BMe3 adsorbed on bare monoclinic HfO2(-111), coverage 0.76 per nm², intact by r2SCAN+rVV10 → deformation energy of the surface 0.28 eV, distortion energy of the adsorbate, E$_{dist}$,ads 1.10 eV, adsorbate-surface interaction energy relative to the deformed fragments -2.76 eV, nonlocal dispersion contribution to the adsorption energy -0.49 eV
hexafluorobutadiene adsorbed on Ge(100)-(2×1), with one Cl on each dimer atom, coverage 0.78 per nm², intact by r2SCAN+rVV10 → deformation energy of the surface 0.00 eV, distortion energy of the adsorbate, E$_{dist}$,ads 0.00 eV, adsorbate-surface interaction energy relative to the deformed fragments -0.34 eV, nonlocal dispersion contribution to the adsorption energy -0.23 eV
aniline adsorbed on diamond(111), with one H on each top C atom, coverage 1.14 per nm², intact by r2SCAN+rVV10 → deformation energy of the surface 0.00 eV, distortion energy of the adsorbate, E$_{dist}$,ads 0.00 eV, adsorbate-surface interaction energy relative to the deformed fragments -0.54 eV, nonlocal dispersion contribution to the adsorption energy -0.40 eV
freestanding WS$_2$ monolayer with adsorbed B$_2$H$_6$, coverage 0.72 per nm², intact by r2SCAN+rVV10 → deformation energy of the surface 0.00 eV, distortion energy of the adsorbate, E$_{dist}$,ads 0.00 eV, adsorbate-surface interaction energy relative to the deformed fragments -0.21 eV, nonlocal dispersion contribution to the adsorption energy -0.16 eV
trisilylamine adsorbed on chlorinated rutile TiO2(110), with 2.6 terminal Cl and 2.6 bridging Cl per nm², coverage 0.87 per nm², intact by r2SCAN+rVV10 (remark: at best metastable, as a reacted form is lower in r2SCAN+rVV10) → deformation energy of the surface 0.14 eV, distortion energy of the adsorbate, E$_{dist}$,ads 0.11 eV, adsorbate-surface interaction energy relative to the deformed fragments -1.19 eV, nonlocal dispersion contribution to the adsorption energy -0.54 eV
CF$_2$ on AlN(0001) with the top Al atoms 75% OH- and 25% H$_2$O-covered, coverage 1.00 per nm², intact by r2SCAN+rVV10 (remark: the slab has an unscreened polarization field; the surface is metastable, as it has a lower form; at best metastable, as a reacted form is lower in r2SCAN+rVV10) → deformation energy of the surface 0.13 eV, distortion energy of the adsorbate, E$_{dist}$,ads 0.01 eV, adsorbate-surface interaction energy relative to the deformed fragments -0.57 eV, nonlocal dispersion contribution to the adsorption energy -0.15 eV, adsorption-induced change in zero-point energy 0.05 eV, highest harmonic vibrational frequency of the adsorbate 1198 1/cm
trisilylamine adsorbed on GaN(0001), with OH on three in four of the top Ga atoms and H2O on the rest, coverage 0.95 per nm², intact by r2SCAN+rVV10 (remark: the slab has an unscreened polarization field; the surface is metastable, as it has a lower form) → deformation energy of the surface 0.01 eV, distortion energy of the adsorbate, E$_{dist}$,ads 0.05 eV, adsorbate-surface interaction energy relative to the deformed fragments -0.55 eV, nonlocal dispersion contribution to the adsorption energy -0.34 eV
TDMAH adsorbed on clean Re(0001), coverage 0.95 per nm², intact by r2SCAN+rVV10 → deformation energy of the surface 0.42 eV, distortion energy of the adsorbate, E$_{dist}$,ads 1.22 eV, adsorbate-surface interaction energy relative to the deformed fragments -5.54 eV, nonlocal dispersion contribution to the adsorption energy -1.56 eV
RuO$_4$/β-Si$_3$N$_4$(0001) adsorption system, bare surface, coverage 0.67 per nm², intact by r2SCAN+rVV10 (remark: not fully relaxed; the surface is metastable, as it has a lower form) → deformation energy of the surface 3.31 eV, distortion energy of the adsorbate, E$_{dist}$,ads 5.72 eV, adsorbate-surface interaction energy relative to the deformed fragments -15.57 eV, nonlocal dispersion contribution to the adsorption energy -0.42 eV, adsorption-induced change in zero-point energy 0.06 eV, highest harmonic vibrational frequency of the adsorbate 1019 1/cm
clean In$_{0.5}$Ga$_{0.5}$As(110) with adsorbed NO, coverage 0.69 per nm², intact by r2SCAN+rVV10 (remark: the alloy is an ordered stand-in; a bond of the surface opens) → deformation energy of the surface 2.05 eV, distortion energy of the adsorbate, E$_{dist}$,ads 2.02 eV, adsorbate-surface interaction energy relative to the deformed fragments -4.58 eV, nonlocal dispersion contribution to the adsorption energy -0.12 eV, adsorption-induced change in zero-point energy 0.05 eV, highest harmonic vibrational frequency of the adsorbate 872 1/cm
SiH2(NEt2)2 adsorbed on bare bixbyite In2O3(111), coverage 0.56 per nm², intact by r2SCAN+rVV10 (remark: at best metastable, as a reacted form is lower in r2SCAN+rVV10) → deformation energy of the surface 1.08 eV, distortion energy of the adsorbate, E$_{dist}$,ads 3.70 eV, adsorbate-surface interaction energy relative to the deformed fragments -6.96 eV, nonlocal dispersion contribution to the adsorption energy -0.95 eV
Ru(EtCp)2 adsorbed on bare NiSi(010), in the setting Pnma, whose b is the shortest axis, coverage 0.44 per nm², intact by r2SCAN+rVV10 (remark: partly dissociated, with a bond stretched by over 18%; the thin slab distorts; the surface is metastable, as it has a lower form) → deformation energy of the surface 0.28 eV, distortion energy of the adsorbate, E$_{dist}$,ads 5.68 eV, adsorbate-surface interaction energy relative to the deformed fragments -8.63 eV, nonlocal dispersion contribution to the adsorption energy -1.03 eV